First-principles data

At the RPBE on rescaled r²SCAN geometries level, a freestanding [100]-oriented nanowire, 0.95 nm in diameter, of AlRh [Pm-3m] (modeled as a periodic Al8Rh8 cell of 16 atoms) shows a N(EF) of 0.405 states/(eV atom). According to r²SCAN with semicore states, an O atom (bonded to 1 In and 2 Ga at 1.83 to 2.32 Å) in amorphous InGaZnO_x (In/Ga/Zn molar ratio 2/2/1) (pristine, quenched model 1) (remark: such values missed their lab check; a learned potential made the glass) has a nuclear quadrupole coupling constant C_Q of ¹⁷O of 5.01 MHz. According to r²SCAN, the bcc Mo(110) / about 7 Å of melt-quenched MoO3 / bcc Mo(110) junction (mean of 3 small samples, listed from the bottom up, close-packed rows parallel) (remark: this method missed its lab check; a learned potential made the glass; the film has reacted with the leads) has a rigid work of separation at the weakest rigid cut of 2.52 J m-2 and a W_sep (relaxed) at the weakest rigid cut of 1.26 J m-2. At the ωB97X-D3(BJ) level, gaseous GaMe2(iPr)⁺ (doublet, cation of: isopropyldimethylgallium) shows a shortest centre–ligand Ga–C bond distance of 1.926 Å, a longest centre–ligand distance r_max(Ga–C) of 2.297 Å, a smallest angle between two Ga–C bonds at the same Ga atom of 103 deg and a maximum bond angle θ(C-Ga-C) of 153 deg. According to LAK on r²SCAN geometries, a Zn atom (bonded to 3 O; to 4 O without the defect; 1.90 Å from the defect) at an O vacancy holding one H (charge -1; as H on metal; the missing O was bonded to 1 Ga and 2 Zn; nearest metals In at 1.6 Å, In at 1.8 Å, Zn at 1.9 Å, Zn at 3.5 Å and In at 3.6 Å) in amorphous InGaZnO_x (In/Ga/Zn molar ratio 5/1/3) (remark: such values missed their lab check; a learned potential made the glass; it may ionize in a larger cell; metals trap two of the electrons, and in HSE06 such forms are almost never as stable as charge +1) has a QCC C_Q for Zn-67 of 43.1 MHz. According to PBEsol on r²SCAN geometries, Mn solute atom at an Ga lattice site near the I1 SF on (0001) of GaN [P63mc] (defect charge of -1) (remark: not checked against measurements) has a dopant segregation energy at the site closest to the fault plane, taken from the side of the polar fault with the lower dopant energy, negative values meaning segregation is favored of 0.051 eV and a dopant segregation energy at the most favorable site near the fault, taken from the side of the polar fault with the lower dopant energy, negative values meaning segregation is favored of -0.020 eV. According to PBE0-D3(BJ)//ωB97X-D3(BJ), Zn(CH3)2 + AlCl3 → Zn(CH3)Cl + Al(CH3)Cl2 (gas-phase ligand exchange) (remark: not checked against measurements) has a ΔH_rxn at 298 K of -21.3 kJ mol⁻¹. At the PBE0-D3(BJ)//ωB97X-D3(BJ) level, the gas-phase dissociative electron attachment e⁻ + SiF3(NiPr2) → SiF3⁻ + NiPr2 (remark: not checked against measurements) shows a thermodynamic threshold (T = 0 K) of 2.01 eV. At the rev-vdW-DF2 level, H2* dissociation to 2 H* on Rh(211) pre-covered with 15.0 H atoms/nm² (lateral cell area: 1.07 nm²) (remark: this method missed its lab check on clean surfaces' barriers; a pose with a barely broken bond is lower; an adsorbed state may be short-lived; only a state on top of the layer, and a chemisorbed one may have been missed; it may split as it lands; getting through the layer probably has a higher barrier; the top lies below the separated reactants or products) shows an activation barrier relative to the adsorbed reactant of -0.05 eV. According to ωB97M-V//ωB97X-D3(BJ), gaseous W(CO)(PH3)⁻ (doublet, anion of: carbonyl(phosphine)tungsten) (remark: spin-contaminated) has a quartet–doublet electronic energy gap (EQ − ED) of 0.21 eV. According to B2GP-PLYP-D3(BJ)//ωB97X-D3(BJ), the gas-phase dissociative electron attachment e⁻ + Hf(SiH3)(OMe)3 → Hf(SiH3)(OMe)2 + OCH3⁻ (remark: not checked against measurements) has a thermodynamic threshold (T = 0 K) of 4.04 eV. At the r²SCAN level, an O atom (bonded to 2 In and 1 Ga; 3.92 Å from the defect) at interstitial H (charge -1; as H on metal; nearest metals In at 1.8 Å, Zn at 2.7 Å, Zn at 2.7 Å, Ga at 2.9 Å and Ga at 3.3 Å) in amorphous InGaZnO4 of low density (5.24 g/cm³) (remark: such values missed their lab check; a learned potential made the glass; usually not the lowest form at this charge) shows a nuclear quadrupole coupling constant C_Q of ¹⁷O of 5.23 MHz and an electric field gradient asymmetry parameter of 0.26. According to optB88-vdW//r²SCAN+rVV10, an inhibitor layer of butanethiol (bound by BuSH + OH* → C4H9S* + H2O) on hydroxylated hexagonal La2O3(0001), with 10.0 OH per nm² (1.20 nm² cell) (remark: r2SCAN+rVV10 missed its lab check on layers' densities and losses; the slab has a lower form) has a saturation coverage, until sites run out or further molecules gain over 1.0 eV less than the first of 5.8 molecules per nm². At the r²SCAN level, polar orthorhombic (Pca21) Hf0.5Zr0.5O2 with Ca on 3.12% of the cation sites and compensating vacancies on 1.56% of the O sites ((111) thin film under 0% epitaxial strain, equal biaxial, one Zr16Hf15CaO63 SQS supercell, single-domain, Cartesian 1 along the longest lattice vector of the polar cell, 3 along +P with fluorite as the zero of polarization) (remark: not checked against measurements) shows an elastic constant C44 of 86 GPa, an elastic constant C55 of 80 GPa and an elastic constant C66 of 116 GPa. According to ωB97M-V//ωB97X-D3(BJ), the polar dissociation of an isolated WF6 molecule to WF5⁺ and F⁻ by electron impact (remark: not checked against measurements) has a thermodynamic threshold (T = 0 K) of 10.76 eV. At the ωB97M-V//PBE0-D3(BJ) in PySCF level, the gas-phase reaction SiBr4 + NH3 → SiBr3(NH2) + HBr shows an enthalpy of reaction at 298 K of 7.7 kJ mol⁻¹.